Simulation summary

[HSE06 hybrid DFT] VAlO3 (Pnma): largest unsigned sphere-projected magnetic moment among vanadium sites = 1.58 Bohr magnetons
[HSE06 hybrid DFT] Ca2CoO4 (P21/c): largest unsigned sphere-projected magnetic moment among cobalt sites = 3.04 Bohr magnetons, largest unsigned sphere-projected magnetic moment among oxygen sites = 0.41 Bohr magnetons
[HSE06 hybrid DFT] VAg2Cs3Cl9 (P-3m1): largest unsigned sphere-projected magnetic moment among vanadium sites = 1.77 Bohr magnetons, largest unsigned sphere-projected magnetic moment among silver sites = 0.19 Bohr magnetons, largest unsigned sphere-projected magnetic moment among chlorine sites = 0.15 Bohr magnetons
[HSE06 hybrid DFT] Cu(O2)(SeO3) (P21/c): largest unsigned sphere-projected magnetic moment among copper sites = 0.76 Bohr magnetons, largest unsigned sphere-projected magnetic moment among oxygen sites = 0.56 Bohr magnetons